Computed values

- Pt<sub>2</sub>Ga<sub>2</sub>O<sub>7</sub> (space group C2/m, no. 12): HSE theoretical direct gap E<sub>g</sub>^dir 3.55 eV
- Zn2AuGaTe4 (space group I-42m), temperature: 900, bands: hse06, carriers: electrons, doping: 19: r2SCAN's bands fitted to HSE06's (with spin-orbit coupling) band-gap energy of the bands employed, from HSE06 with spin-orbit coupling (SOC) 1.08 eV
- PbCeTeO<sub>6</sub> (space group P2<sub>1</sub>2<sub>1</sub>2<sub>1</sub>, no. 19): GGA-PBEsol mass per unit volume 7.32 g cm⁻³, E<sub>compound</sub> − E<sub>competing</sub> phases 53 meV atom⁻¹
- CsScO<sub>2</sub> (space group Pbca, no. 61): r2SCAN+rVV10 bulk modulus B 51 GPa
- MnFeSi<sub>2</sub> (space group P2<sub>1</sub>, no. 4), (10-2) surface: r²SCAN work function 4.45 eV
- LuYAl₆ (space group P4/mmm, tetragonal): r²SCAN mass per unit volume 4.75 g cm⁻³, E<sub>compound</sub> − E<sub>competing</sub> phases 17 meV atom⁻¹, energy of cohesion 4.19 eV atom⁻¹, density of states at the Fermi level 0.29 per eV per atom
- Sb<sub>6</sub>Te<sub>2</sub>Se (space group R-3m, no. 166): HSE theoretical VBM–CBM gap 0.00 eV
- GeTe2Se2S6O18F6 (space group P-1): HSE06+D3 E<sub>f</sub> -1.31 eV atom⁻¹
- BaNiO₃ (barium nickelate) (space group Pnma, No. 62): HSE E<sub>f</sub> -1.75 eV atom⁻¹
- PtGaSe<sub>3</sub> (space group P-3m1, no. 164): r2SCAN+rVV10 bulk modulus B 39 GPa
- CuBO<sub>2</sub> (space group R-3m, no. 166): r2SCANh theoretical direct gap E<sub>g</sub>^dir 2.98 eV, mass per unit volume 5.92 g cm⁻³, E<sub>compound</sub> − E<sub>competing</sub> phases 753 meV atom⁻¹
- Y3InN (space group Pm-3m): isotropic Eliashberg theory in r2SCAN isotropic Eliashberg T<sub>c</sub> 0.0 K